Compound, Symmetry, Method, C13 [GPa], C33 [GPa], C44 [GPa], Poisson's ratio (Voigt–Reuss–Hill average)
rhombohedral YOBr, "R-3m, rhombohedral", rev-vdW-DF2, 13.33, 41.00, 7.55, 0.291